DFT results

RbZn(HSeO3)2Br (P2/c) was studied in r2SCAN shifted to the HSE06 gap, where its refractive index at long wavelengths equals 1.75, its electronic permittivity equals 3.05, its refractive index at 589 nm equals 1.77, its birefringence at long wavelengths equals 0.073, its birefringence at 589 nm equals 0.081 and its Abbe number equals 38.
Ag2InSbS4 (Pmn21) was studied in r2SCAN+rVV10 shifted to the HSE06 gap, where its refractive index at long wavelengths equals 2.79, its electronic permittivity equals 7.79, its refractive index at 589 nm equals 3.22, its birefringence at long wavelengths equals 0.665, its birefringence at 589 nm equals 1.171 and its onset of direct absorption at 1 per μm equals 2.37 eV.
Ag2Cu2TiS4 (I-42m) was studied in r2SCAN shifted to the HSE06 gap, where its refractive index at long wavelengths equals 2.64, its electronic permittivity equals 6.99, its refractive index at 589 nm equals 2.93, its birefringence at long wavelengths equals 0.072, its birefringence at 589 nm equals 0.106 and its onset of direct absorption at 1 per μm equals 2.78 eV.
Within r2SCAN+rVV10 shifted to the HSE06 gap, Ca(NH3)2(BH4)2 (Pbcn) is found to have a refractive index at long wavelengths of 1.59, an electronic permittivity of 2.52, a refractive index at 589 nm of 1.60, a birefringence at long wavelengths of 0.014, a birefringence at 589 nm of 0.015 and a Abbe number of 52.
Within r2SCAN shifted to the HSE06 gap, Pb2Pa2S7 (Imm2) is found to have a refractive index at long wavelengths of 3.31, an electronic permittivity of 11.0, a refractive index at 589 nm of 4.16, a birefringence at long wavelengths of 0.129, a birefringence at 589 nm of 0.357 and an onset of direct absorption at 1 per μm of 1.57 eV.
Within r2SCAN+rVV10 shifted to the HSE06 gap, SrCuPuSe3 (Cmcm) is found to have a refractive index at long wavelengths of 2.70, an electronic permittivity of 7.32, a refractive index at 589 nm of 2.69, a birefringence at long wavelengths of 0.187, a birefringence at 589 nm of 0.535 and an onset of direct absorption at 1 per μm of 1.48 eV.
NaIn2AcBr6 (R3) was studied in r2SCAN+rVV10 shifted to the HSE06 gap, where its refractive index at long wavelengths equals 1.95, its electronic permittivity equals 3.79, its refractive index at 589 nm equals 2.02, its birefringence at long wavelengths equals 0.028, its birefringence at 589 nm equals 0.030 and its Abbe number equals 17.
Within r2SCAN shifted to the HSE06 gap, CaZrTi2O7 (P-1) is found to have a refractive index at long wavelengths of 2.16, an electronic permittivity of 4.68, a refractive index at 589 nm of 2.23, a birefringence at long wavelengths of 0.086, a birefringence at 589 nm of 0.093 and a Abbe number of 26.